With r²SCAN, we obtain for tetragonal Zn3SiAs2S2 (P-4m2) a bulk modulus K of 77 GPa.

With r2SCAN+rVV10, we obtain for monoclinic Sc33As8S32 (C2/m) a bulk modulus K of 66 GPa.

With r²SCAN, we obtain for chalcopyrite BeSiN2 (I-42d) a bulk modulus K of 238 GPa.

Calculations on TlAgCd2Se4 (I-42m) with r²SCAN yield a bulk modulus K of 49 GPa.

Calculations on tetragonal BeAl2Si2O8 (I4_1/acd) with r²SCAN yield a bulk modulus K of 223 GPa.

Calculations on orthorhombic LiSi2N3 (Pbcn) with r²SCAN yield a bulk modulus K of 174 GPa.

With r²SCAN, we obtain for Ba2Y2Ni4Ir3 (C2/m) a bulk modulus K of 39 GPa.

With r2SCAN+U+rVV10, we obtain for Tl3CuBr6 (P21/c) a bulk modulus K of 29 GPa.